Calculated properties

DFT-r2SCAN run on Ni₂Pd₃Cu (P-3m1) finished: maximum phonon frequency ω_max at the Gamma point (no NAC) = 243 cm⁻¹
DFT-r2SCAN run on Ti₃VMn₂C (Fd-3m) finished: maximum phonon frequency ω_max at the Gamma point (no NAC) = 570 cm⁻¹